DFT results

monoclinic CuYSrS3 [P2_1/m] / PBEsol (remark: doubtful) / harmonic mean of the directional hole effective masses 0.996 m_e
tetragonal Cu4Sc2Y2O4TeSe3 [I4mm] / PBEsol (remark: doubtful) / harmonic mean of the directional hole effective masses 0.464 m_e
YScTa2Ir4Sb2P2 [Pm] / r2SCAN / harmonic mean of the directional hole effective masses 0.662 m_e / enthalpy of mixing ΔH_mix from the Pm end members YScTa2Ir4Sb4 and YScTa2Ir4P4 39.01 meV/atom
ThOHCl [R-3m] / rVV10 / harmonic mean of the directional hole effective masses 0.892 m_e / polycrystalline shear modulus in the Voigt-Reuss-Hill approximation 30.84 GPa / Hill-averaged Young's modulus 76.91 GPa / elastic tensor component C11 173.3 GPa / elastic tensor component C12 47.21 GPa
orthorhombic Li2Rb3I5 [Immm] / r²SCAN+D3(BJ)-ATM / harmonic mean of the directional hole effective masses 0.942 m_e
trigonal TlYGeBr6 [P312] / PBEsol / harmonic mean of the directional hole effective masses 1.715 m_e / polycrystalline shear modulus in the Voigt-Reuss-Hill approximation 5.66 GPa / Hill-averaged Young's modulus 15.16 GPa / elastic tensor component C11 31.66 GPa / elastic tensor component C12 19.13 GPa
Ca3Y3P3Te2S [Cm] / LDA (remark: doubtful: the gap is so narrow that the bands may be inverted) / harmonic mean of the directional hole effective masses 0.340 m_e
orthorhombic Hf2CuLaN4 [Cmcm] / r²SCAN+SOC / harmonic mean of the directional hole effective masses 0.614 m_e
Li2YLuS4 [I-4m2] / LDA / harmonic mean of the directional hole effective masses 0.516 m_e / enthalpy of mixing ΔH_mix from the I41/amd end members LiLuS2 and LiYS2 2.218 meV/atom
tetragonal Ga2AgAsSe2 [I-4m2] / r2SCAN / harmonic mean of the directional hole effective masses 0.140 m_e
Cd2SnSe4 [I-4] / r2SCAN / harmonic mean of the directional hole effective masses 0.325 m_e
tetragonal Rb2SiH5F [I4mm] / LDA / harmonic mean of the directional hole effective masses 1.396 m_e
tetragonal Sn3SiO8 [P-4m2] / LAK (remark: doubtful) / harmonic mean of the directional hole effective masses 3.457 m_e
Sr5Bi2O2 [P4/mmm] / PBEsol / harmonic mean of the directional hole effective masses 0.163 m_e / polycrystalline shear modulus in the Voigt-Reuss-Hill approximation 25.99 GPa / Hill-averaged Young's modulus 65.63 GPa / elastic tensor component C11 73.25 GPa / elastic tensor component C12 48.27 GPa / elastic tensor component C13 21.60 GPa
spinel Mg2GeO4 / r2SCAN / harmonic mean of the directional hole effective masses 0.953 m_e
monoclinic Mg2BrI3 [Pm], two-dimensional crystal, 1-layer / r²SCAN+rVV10 / harmonic mean of the directional hole effective masses 0.502 m_e
monoclinic Al2Ga4BiScN8 [Pm] / PBEsol / harmonic mean of the directional hole effective masses 0.838 m_e / median of the energy distribution of optical transitions 5.598 eV / enthalpy of mixing ΔH_mix from the Ama2 end members BiGa2AlN4 and ScGa2AlN4 12.30 meV/atom
rhombohedral AcFBrI [R3m], two-dimensional crystal, 1-layer / rVV10 / harmonic mean of the directional hole effective masses 0.682 m_e
monoclinic AsSBr [P2_1/m] / r²SCAN+D3(BJ)-ATM / harmonic mean of the directional hole effective masses 1.168 m_e
ZnSiO3 [Pnc2] / vdW-DF3-opt2 / harmonic mean of the directional hole effective masses 1.851 m_e
monoclinic Al2MgSeS3 [Cm] / r2SCAN (remark: doubtful) / harmonic mean of the directional hole effective masses 1.151 m_e
NaAlSe2 [I-42d] / LDA / harmonic mean of the directional hole effective masses 0.521 m_e / elastic tensor component C11 77.19 GPa / elastic tensor component C12 29.16 GPa / elastic tensor component C13 29.33 GPa / elastic tensor component C33 25.82 GPa / elastic tensor component C44 17.66 GPa
cubic H8N2ClF [F-43m] / vdW-DF3-opt2 / harmonic mean of the directional hole effective masses 1.729 m_e / highest Gamma-point phonon wavenumber of the calculated cell 3133 cm^-1
trigonal Al2BPAs2 [P3m1] / r²SCAN-L / harmonic mean of the directional hole effective masses 0.271 m_e
monoclinic BaLi2SiSTe2Se [Cm] / HSE06 / harmonic mean of the directional hole effective masses 0.647 m_e
CdZn3Se2Te2 [Cm] / mBEEF / harmonic mean of the directional hole effective masses 0.278 m_e
Ag2HgSiOTeSe2 [Cm] / r2SCAN (remark: doubtful) / harmonic mean of the directional hole effective masses 0.617 m_e
monoclinic CdZnCu4Ge2S2Se6 [Cm] / HLE17 / harmonic mean of the directional hole effective masses 0.341 m_e
monoclinic Ag2InYBa2S2Se4 [C2/m] / MS0 / harmonic mean of the directional hole effective masses 0.569 m_e
Y2VAsO8 [I-4] / PBEsol (remark: doubtful) / harmonic mean of the directional hole effective masses 2.304 m_e
trigonal Cs2Br2Cl3F [P3m1] / r2SCAN (remark: doubtful) / harmonic mean of the directional hole effective masses 8.714 m_e
GeI2 [R-3m] / r2SCAN / harmonic mean of the directional hole effective masses 1.510 m_e